DFT results

crystal  space group  system  method  remark  result
CaF2  Fm-3m  fluorite-type structure, in tension along [100], other stresses relaxed  r²SCAN  past the first instability in r2SCAN  interatomic distance for the most elongated F–F neighbor pair under 12.5% tensile strain 3.057 Å; interatomic distance for the most elongated F–F neighbor pair under 15% tensile strain 3.125 Å; interatomic distance for the most elongated F–F neighbor pair under 17.5% tensile strain 3.193 Å; interatomic distance for the most elongated F–F neighbor pair under 20% tensile strain 3.261 Å; interatomic distance for the most elongated F–F neighbor pair under 22.5% tensile strain 3.329 Å; interatomic distance for the most elongated F–F neighbor pair under 25% tensile strain 3.397 Å
RuAl  Pm-3m  step along [010] on the Al-ended (100) surface, unreconstructed, one layer high, from the vicinal (401) surface with terraces 11.9 Å wide, second lowest-energy edge termination in PBEsol at midway chemical potentials, whose least coordinated atom is Al with 8 neighbours, with 0.5 fewer Al atoms per period than the crystal and its terraces would have, for the Al atom with 11 neighbours within 3.09 Å  GGA-PBEsol  -  displacement u_⊥ from the bulk lattice site (normal to the vicinal plane, positive outwards) -0.02 Å; mean bond strain with respect to the bulk crystal -0.9 %
amorphous mixed oxide of indium, gallium and zinc in the atomic proportions 3:1:2  -  In atom (bonded to 5 O; to 6 O without the defect; 2.48 Å from the defect) at an O vacancy holding one H (charge +1; as H on metal; the missing O was bonded to 2 In and 2 Zn; nearest metals Zn at 1.8 Å, In at 2.1 Å, In at 2.5 Å, Zn at 2.6 Å and In at 3.1 Å)  LAK on r²SCAN geometries  such values missed their lab check, which had only other elements; a learned potential made the glass; the sign means little, as η is near 1  ¹¹⁵In nuclear quadrupole coupling constant (C_Q) -216 MHz
Si4O5N2 on Si(001)  -  Si dangling bond (backed by three Si, a centre of the Pb family) near the interface, 0.9 Å into the Si from interface 1, total charge +1, reaction: Si-H + H on an anion → bare Si + H2  r²SCAN + harmonic transition-state theory  one path at one site in one model; the H2 is bound to the site; only H's modes are counted; no tunnelling; the same calculation in HSE06 missed its lab check  forward kinetic isotope effect, k_H/k_D, at 125 °C 4.3; forward kinetic isotope effect, k_H/k_D, at 400 °C 2.5; reverse-rate isotope ratio, H over D, at T = 125 °C 1.7; reverse-rate isotope ratio, H over D, at T = 400 °C 1.7
tetragonal P42/nmc HfO2 with Sc and Nb substituting 6.25% and 6.25% of the cations, respectively  -  relaxed lattice parameters and positions (zero stress), one Hf28Sc2Nb2O64 SQS, no configurational averaging  HSE06 on r²SCAN+rVV10 geometries  not checked against measurements  E_HOMO − E_HOMO(polar Pca2_1 phase), anion-aligned -0.11 eV; ΔE_CBM vs polar Pca21 phase (anion alignment) 0.10 eV
otherwise H-terminated Si(110)  -  band of the Si-H stretch of SiH bonded to three Si (3 modes per cell) at the reacting site after the step SiH2Cl2(g) → SiHCl2* + H* (at two bonded surface atoms (bare Si and bare Si)), cell area 1.3 nm²  GGA-PBEsol  not checked against measurements; the product may have lower forms; rough, from few k-points  in-plane IR intensity per cell (x + y) 160 km/mol
(Lu, Ta) co-doped TiO2 in the α-PbO2 structure (1 Lu and 1 Ta on Ti sites per 8 f.u.)  -  most stable configuration found, fully relaxed cell, C2 symmetry  r²SCAN+rVV10  not checked against measurements; functionals give different forms of the α-PbO2-type cell; the α-PbO2-type cell's phonons weren't tested  min. lattice const. 4.636 Å; intermediate lattice parameter 4.962 Å; largest of the lattice constants a, b and c 5.549 Å; V per formula unit 31.91 Å³; maximum displacement from an ideal lattice site 0.28 Å
bare ruthenium (0001) substrate  -  band of the skeletal bend at C bonded to two C and N (mixed with the skeletal bend at CH bonded to two C and Ru; the 3rd highest in wavenumber of 3 such; one mode per cell) at the reacting site after the step aniline → NHPh* + H* (aniline dissociates at a bond to H), cell area 1.0 nm²  GGA-PBEsol  not checked against measurements; the product may have lower forms  integrated IR absorption intensity per cell, polarised along the surface normal 0.3 km/mol
gaseous WHCl2⁺  -  triplet, cation of: dichlorohydridotungsten  ωB97X-D3(BJ)  -  distance between the tungsten and hydrogen atoms 1.680 Å; central atom–ligand distance d(W–Cl) 2.163 Å; Cl–W–Cl angle 140 °; bond angle ∠(Cl–W–H) 110 °
gas-phase dissociative ionization e⁻ + SnMe3 → SnMe2 + CH3⁺ + 2 e⁻  -  -  CCSD(T)//ωB97X-D3(BJ)  not checked against measurements  0 K thermochemical threshold energy 11.44 eV
Si on the Ti sublattice at the (131) twin in C54 TiSi2  -  coverage of 2.74 solute atoms per nm², with c the longest axis and a the shortest  LAK + Landauer transport  the same calculation in r2SCAN missed its lab check on pure metals' clean boundaries; may not be converged  change in specific resistance relative to the clean grain boundary -0.13 fΩ m²; specific resistance 1.78 fΩ m²; average reflection probability R 52.8 %; area-normalized Landauer conductance 0.2965 ×10¹⁵ S/m²
Pbca ZrO2 with 6.25% Y cation-site substitution, 1.56% compensating O-site vacancies and 1.56% uncompensated O-site vacancies  -  relaxed lattice parameters and positions (zero stress), one Zr30Y2O62 SQS, no configurational averaging  r²SCAN+rVV10  not checked against measurements  energy relative to the polar o-phase (Pca2_1) -8.3 meV per formula unit
isolated neutral Mo–Rh atom pair  -  lowest state identified, atoms colliding head-on, vs. initial relative kinetic energy  scalar-relativistic CCSD(T)  not checked against measurements; less sure, as one determinant describes the pair poorly  r_min at 1 eV 1.704 Å; r_min at 3 eV 1.639 Å; r_min at 300 eV 0.908 Å
gas-phase reaction Zn(OEt)2 → ZnH(OEt) + MeCHO  -  -  transition-state theory on r²SCAN-D4//PBE0-D3(BJ)  not checked against measurements  log10 of the HPL rate constant k∞ in s⁻¹ at 200 °C -1.8; log10 of the HPL rate constant k∞ in s⁻¹ at 300 °C 0.8; log10 of the HPL rate constant k∞ in s⁻¹ at 400 °C 2.7
*CoH(PF3)3 → *Co(PF3)3 + *H on CoSi2(111) (Si-terminated)  -  -  harmonic transition-state theory on rev-vdW-DF2  this method missed its lab check on barriers  base-10 logarithm of the forward reaction rate constant in s⁻¹ at 200 °C 8.9; base-10 logarithm of the forward reaction rate constant in s⁻¹ at 300 °C 9.5; base-10 logarithm of the forward reaction rate constant in s⁻¹ at 400 °C 10.0; log10 of the reverse rate constant in s⁻¹ at 300 °C, per site at unit coverages 7.8
monoclinic zirconium(IV) oxide  P21/c, No. 14  Ge_Zr–Cl_O pair, charge +1, on the O site with 3 Zr at 2.05 to 2.16 Å, atom: Cl with 1 Ge at 2.32 Å, 2 Zr at 2.50 to 2.53 Å and 8 O at 2.70 to 2.99 Å, part of the defect  r²SCAN  -  ground-state Bader charge of Cl -0.65 e